Computed values

GaAg2SrS4 (space group I-42m)
functional: r²SCAN
PDOS(EF) of silver 4d orbitals per eV per atom of Ag: 0.43
PDOS(EF) of strontium 4d orbitals per eV per atom of Sr: 0.065
PDOS(EF) of gallium 4s orbitals per eV per atom of Ga: 0.004
PDOS(EF) of gallium 4p orbitals per eV per atom of Ga: 0.041
PDOS(EF) of sulfur 3p orbitals per eV per atom of S: 0.55